Calculated properties

Within DFT-HSE06, Br$_3$ClLi$_2$Zn [Cm, #8] (remark: doubtful: it includes the strain energy of another functional's geometry) is found to have an enthalpy of mixing ΔH$_{mix}$ from the P-42m end members Li$_2$ZnBr$_4$ and Li$_2$ZnCl$_4$ of 1.513 meV atom⁻¹.